First-principles data

* bare Ru(0001), reaction Ru(acac)3 → Ru(acac)2* + acac* (Ru(acac)3 = tris(acetylacetonato)ruthenium) at a full inhibitor layer of aniline (bound by aniline → C6H6N* + ½ H2; 1.9 per nm²), 1.57 nm² cell, gas at 10 Pa: transition-state theory on r2SCAN+rVV10 (remark: not checked against measurements; an unconfirmed saddle; the product can fall back, so it assumes a further step that takes 1 s; with estimated vibrations) log10(r_net / s⁻¹) per site at 150 °C, competing reactions neglected -13.2, log10(r_net / s⁻¹) per site at 250 °C, competing reactions neglected -14.2, log10(r_net / s⁻¹) per site at 350 °C, competing reactions neglected -14.9
* W (110), bare, reaction C8H10N* + H2 → PhNMe2 + H* at a full inhibitor layer of N,N-dimethylaniline (bound by PhNMe2 → C8H10N* + ½ H2; 2.0 per nm²), supercell area 1.48 nm², p_gas = 10 Pa: transition-state theory on r2SCAN+rVV10 (remark: this method missed its lab check on layers' densities and losses; other bonds change too; the loss may only thin the layer) log10(r_net / s⁻¹) per site at 150 °C, competing reactions neglected -25.1, log10(r_net / s⁻¹) per site at 250 °C, competing reactions neglected -16.2, log10(r_net / s⁻¹) per site at 350 °C, competing reactions neglected -10.3, log10(r_net / s⁻¹) per site at 450 °C, competing reactions neglected -6.4
* Pt (111), bare, reaction Ru(acac)2(CO)2 → C12H13O6Ru* + H* (by C-H scission; Ru(acac)2(CO)2 = bis(acetylacetonato)dicarbonylruthenium), supercell area 1.67 nm², p_gas = 10 Pa: transition-state theory on r2SCAN+rVV10 (remark: this method missed its lab check on sticking probabilities) lg(k_rev/s⁻¹), T = 250 °C 2.5, log10 of the reactive sticking coefficient at 250 °C 0.0
* Cu (111), bare, reaction Ru(EtCp)2 → Ru(EtCp)* + EtCp* (Ru(EtCp)2 = bis(ethylcyclopentadienyl)ruthenium) at a full inhibitor layer of butanoic acid (bound by nPrCOOH → C4H7O2* + ½ H2; 6.1 per nm²), less one molecule per cell,, supercell area 1.48 nm², p_gas = 10 Pa: transition-state theory on rev-vdW-DF2//r2SCAN+rVV10 (remark: not checked against measurements; a surface atom is drawn up, over an unknown barrier; from a constrained structure, not a true saddle; the final products' energy is unknown; the inhibitors move aside, over an unknown barrier; with estimated vibrations) log10(r_net / s⁻¹) per site at 150 °C, competing reactions neglected -49.6, log10(r_net / s⁻¹) per site at 250 °C, competing reactions neglected -40.3, log10(r_net / s⁻¹) per site at 350 °C, competing reactions neglected -33.9
* clean TiN(100) surface, reaction [C6H5N]H* + Mn(iPr-amd)2 → [C6H5N]Mn(iPr-amd)* + HiPr-amd (Mn(iPr-amd)2 = bis(N,N'-diisopropylacetamidinato)manganese) at a full inhibitor layer of aniline (bound by aniline → C6H6N* + ½ H2; 4.5 per nm²), simulation cell cross-section 1.78 nm²: rev-vdW-DF2//r2SCAN+rVV10 (remark: not checked against measurements; a structure isn't fully relaxed; from a constrained structure, not a true saddle) ETS − E(separated reactants) 4.85 eV, transition-state energy relative to the adsorbed state 5.48 eV
* a-HfO2 (6.7 OH/nm²), reaction O-H* + HfCl4 → O-HfCl3* + HCl at a full inhibitor layer of 1,3-dimethylimidazol-2-ylidene (bound by IMe + H* → C5H9N2*; 0.8 per nm²), supercell area 1.19 nm², p_gas = 10 Pa: transition-state theory on ωB97M-V//r2SCAN+rVV10 (remark: not checked against measurements; from a constrained structure, not a true saddle; one patch of a glass that a learned potential made; the products lie above the transition state; with estimated vibrations) kB T² d ln k/dT for the reaction from the adsorbed state at 250 °C 1.62 eV, log k (base 10, k in s⁻¹) for the surface reaction from the adsorbed state at 250 °C -2.5, log10 of the reactive sticking coefficient at 250 °C 0.0
* amorphous SiO2 with 4.1 OH per nm², reaction O-H* + MoO2Cl2 → O-MoO2Cl* + HCl at a full inhibitor layer of phenol (bound by phenol + OH* → C6H5O* + H2O; 4.1 per nm²), less one molecule per cell,, 1.45 nm² cell: HSE06-D3(BJ)//r2SCAN+rVV10 (remark: not checked against measurements; one patch of a glass that a learned potential made; the slab has a lower form) ETS − E(separated reactants) 0.99 eV, transition-state energy relative to the adsorbed state 1.66 eV, ΔEr for forming the adsorbed products from the non-interacting reactants 0.82 eV, energy of the separated products relative to the separated reactants 0.30 eV
* Mo (110), bare, MoCl5 adsorbed on a full inhibitor layer of phenylphosphonic acid (bound by PhPO3H2 → PC6H6O3* + ½ H2; 2.0 per nm²), simulation cell cross-section 1.54 nm²: r2SCAN+rVV10 (remark: the adsorbed precursor is ionized, so this holds only at about one per cell) minimum Cl(molecule)–H(inhibitor) distance 2.10 angstrom, precursor Mo height relative to the top of the undisturbed layer (highest heavy atom) 1.3 angstrom, q_Bader of the adsorbed molecule -0.90 e
* amorphous Si3N4 with 4.3×10¹⁴ cm⁻² NH2 and 4.3×10¹⁴ cm⁻² NH, reaction [C6H5O]* + Ru(tmm)(CO)3 → [C6H5O]Ru(tmm)(CO)2* + CO (Ru(tmm)(CO)3 = tricarbonyl(trimethylenemethane)ruthenium) at a full inhibitor layer of phenol (bound by phenol → C6H5O* + H*; 1.7 per nm²), simulation cell cross-section 1.16 nm²: rev-vdW-DF2//r2SCAN+rVV10 (remark: not checked against measurements; a product has no bond to the surface, and might desorb; its edge-sharing tetrahedra may be unusually reactive; one patch of a glass that a learned potential made; the slab has a lower form) ΔEr for forming the adsorbed products from the non-interacting reactants 1.07 eV, energy of the separated products relative to the separated reactants 1.25 eV
* distorted bare cubic TaN(100) surface, reaction MoO2Br2 → MoOBr2* + O*, simulation cell cross-section 1.54 nm²: r2SCAN+rVV10 (remark: its electronic state is in doubt; other bonds change too; the ideal slab's distortion is peculiar to this cell; the saddle may be that of another motion) atoms-in-molecules (AIM) charge of the reacting Mo atom at the transition state 1.00 e, atoms-in-molecules (AIM) charge of the reacting O atom at the transition state -0.98 e
* hydroxylated wurtzite ZnO(0001), with 5.6 bridging OH per nm², bis(ethylcyclopentadienyl)ruthenium adsorbed on a full inhibitor layer of (dimethylamino)trimethylsilane (bound by SiMe3(NMe2) + H* → SiC3H9* + C2H7N; 2.8 per nm²), less one molecule per cell,, 1.44 nm² cell: optB88-vdW//r2SCAN+rVV10 (remark: not checked against measurements; the polar slab has an unscreened field) molecular ΔE_ads (negative for binding) -1.21 eV
* a-Al2O3 (7.2 OH/nm²), reaction Mo(CO)6 → Mo(CO)5* + CO at a full inhibitor layer of octylphosphonic acid (bound by OctPO3H2 → OctPO3H2*; 4.5 per nm²), less one molecule per cell,, simulation cell cross-section 1.11 nm²: rev-vdW-DF2//r2SCAN+rVV10 (remark: not checked against measurements; one patch of a glass that a learned potential made; the reference layer relaxed to a lower form; the slab has a lower form) ΔEr for forming the adsorbed products from the non-interacting reactants 1.53 eV
* clean TiC(100) surface, reaction [C4H9S]* + Ru(tmm)(CO)3 → [C4H9S]Ru(tmm)(CO)2* + CO (Ru(tmm)(CO)3 = tricarbonyl(trimethylenemethane)ruthenium) at a full inhibitor layer of butanethiol (bound by BuSH → C4H9S* + H*; 2.5 per nm²), less one molecule per cell,, supercell area 1.21 nm², p_gas = 10 Pa: transition-state theory on r2SCAN+rVV10 (remark: not checked against measurements; with estimated vibrations) log10 k_des (k_des in s⁻¹) for the gaseous product at 250 °C 8.6, log10 of the reactive sticking coefficient at 250 °C -10.2
* amorphous Ta2O5 with 4.7 OH/nm² after ruthenocene reacts as O-H* + RuCp2 → O-Ru(C5H5)* + CpH, H2 adsorbed, simulation cell cross-section 1.27 nm²: optB88-vdW//r2SCAN+rVV10 (remark: not checked against measurements; a bond of the adsorbed molecule is much longer than in the gas; one patch of a glass that a learned potential made; the reference surface relaxed to a lower form; the slab has a lower form) molecular ΔE_ads (negative for binding) -0.37 eV